Calculated properties

Ga4SnSb2Te (I-42m) | Meep, on r2SCAN with the gap of HSE06 | efficiency of one zone of a flat lens at a wavelength of 365 nm 11.8 %
ZnMg2S3 (Cc, no. 9) | Meep, on r2SCAN with the gap of HSE06 | efficiency of one zone of a flat lens at a wavelength of 365 nm 74.7 %
orthorhombic bismuth tantalate, gap: own, wavelength: 365, pitch: 164, height: 292 | Meep, on r2SCAN | efficiency of one zone of a flat lens at a wavelength of 365 nm 85 %
LaK3Te2O9 (P63/mmc, no. 194) | Meep, on r2SCAN with the gap of HSE06 | efficiency of one zone of a flat lens at a wavelength of 365 nm 37.1 %